1. amorphous SiO2 surface bearing 4.1 OH groups per nm², reaction O-[C3H9Si]* + Hf(MeCp)2Me(OMe) → O-Hf(MeCp)2(OMe)* + [C3H9Si]Me (Hf(MeCp)2Me(OMe) = methoxo(methyl)bis(methylcyclopentadienyl)hafnium) at a full inhibitor layer of (dimethylamino)trimethylsilane (bound by SiMe3(NMe2) + H* → SiC3H9* + C2H7N; 2.8 per nm²), less one molecule per cell,, 1.45 nm² periodic slab, gas held at 10 Pa: transition-state theory on ωB97M-V//r2SCAN+rVV10 (remark: not checked against measurements; a spectator ligand has slipped on or left its metal; an unconfirmed saddle; one patch of a glass that a learned potential made; the separated products may be too high; the slab has a lower form; with estimated vibrations) log10 of the net rate per site in s⁻¹, ignoring competing reactions (150 °C) -21.3, log10 of the net rate per site in s⁻¹, ignoring competing reactions (250 °C) -18.0, log10 of the net rate per site in s⁻¹, ignoring competing reactions (350 °C) -15.8